{"formula": "reduced-density amorphous InGaZnO4 (ρ = 4.75 g cm⁻³)", "case": "Zn atom (bonded to 4 O; 2.27 Å from the defect) at an O vacancy (charge +2; the missing O was bonded to 2 In and 1 Zn; nearest metals In at 2.2 Å, Zn at 2.3 Å, In at 2.4 Å, Ga at 3.2 Å and In at 3.5 Å)", "xc": "DFT-r2SCAN", "remark": "not checked against measurements; a learned potential made the glass; includes a lasting rearrangement of the glass; without the cell's charged background, about 0.2 eV higher per unit of positive charge; with the core hole its sign may differ", "Zn 1s binding energy shift without final-state effects, relative to the Zn average in the defect-free film [eV]": 0.72, "initial-state Zn 1s core-level shift (CLS) from the same atom's binding energy in the pristine structure [eV]": 0.31}
{"formula": "a 6-atom In cluster on α-cristobalite SiO2(101) with 4.9 single silanols per nm²", "case": "lowest form found, unreacted with the surface", "xc": "DFT-PBEsol", "remark": "the same calculation in r2SCAN+rVV10 missed its lab check; a larger cell may hold a lower, longer shape", "energy to split into supported clusters of 4 and 2 atoms [eV]": 2.67}
{"formula": "MoO2F2* + Si* → MoO2F* + SiF* on Mo(110)", "xc": "rev-vdW-DF2", "remark": "this method missed its lab check", "transition-state energy relative to the separately adsorbed reactants [eV]": 0.41}
{"formula": "4H-carborundum", "sg": "P63mc, No. 186", "case": "Fe-for-Si substitution, energetically preferred configuration in each charge state", "xc": "DFT-r2SCAN", "remark": "not checked against measurements", "algebraically smallest eigenvalue of P_ij, the elastic dipole tensor, in the 0 charge state (positive if the crystal expands) [eV]": -1.6, "intermediate principal elastic dipole component, charge 0 (sign convention: positive = expansive) [eV]": 6.6, "elastic dipole tensor, max. principal value (q = 0, > 0 for expansion) [eV]": 7.0}
{"formula": "bare α-Al2O3(0001) slab", "case": "ordered monolayer of the carboxylic acid C13H23F3O2 (R-COOH → RCOO* + H*, R = 12,12,12-trifluorododecyl, H* on a surface anion), Γ = 2.56 molecules nm⁻², 1/cell", "xc": "BEEF-vdW on rev-vdW-DF2 geometries", "remark": "not checked against measurements", "ΔE_rxn per molecule (vs uncoated surface + gas, negative if favourable) [eV]": -3.00}
{"formula": "RuOF4* + Zn* → RuOF3* + ZnF* on Ru(0001)", "xc": "RPBE//rev-vdW-DF2", "remark": "this method puts whole depositions too far uphill", "reaction energy relative to isolated adsorbed species, without coadsorbate interactions [eV]": -1.02}
{"formula": "a single Ru adatom at a B step (with a triangular microfacet) of Ni(111)", "xc": "transition-state theory on RPBE", "remark": "the same calculation in r2SCAN+rVV10 missed its lab check on barriers; the adatom is metastable, as it's lower once it enters or rearranges the surface", "adatom jump rate per path on the terrace at 25 °C [s⁻¹]": 8.5e+10}
{"formula": "tetragonal polymorph of ZrO2 (P42/nmc) with 12.5% of its cation sites taken by La and 12.5% by Nb", "case": "fully relaxed, single Zr24La4Nb4O64 SQS", "xc": "DFT (LDA)", "remark": "not checked against measurements", "minimum pseudocubic lattice parameter [Å]": 5.107, "intermediate edge length of the pseudocubic cell [Å]": 5.120, "longest cell edge in the pseudocubic setting [Å]": 5.160}
{"formula": "amorphous HfO2 bearing 6.7 OH groups per square nanometer", "case": "Hf atom (bonded to 4 I, and to 2 O of the surface) of intact adsorbed HfI4, θ = 0.84 nm⁻²", "xc": "HSE06 ΔSCF on r²SCAN+rVV10 geometries", "remark": "its lab check passed, but had no case like this; one small patch, and a learned potential made the glass; its calibration, in a metal, may not carry over; less sure for a transition metal in a compound", "Hf 4f7/2 binding energy (referenced to the vacuum level of the adsorbate-free surface, calibrated to one measured line) [eV]": 21.46}
{"formula": "an N dangling bond (backed by three Ga) near the interface of Si3N4 on the polar faces of GaN", "case": "1.0 Å into the GaN from interface 2, the N face, (000-1), of GaN against Si3N4, total charge 0, reaction: among the atoms of N• + H2, a step that breaks N-Si and forms N-H and Si-N", "xc": "RPBE", "remark": "one path at one site in one model; not checked against measurements", "initial-state energy, E_IS, with the lone neutral dangling bond and H2 in the gas phase as the energy zero [eV]": 0.12, "reaction energy at infinite separation of reactants and products [eV]": 0.82}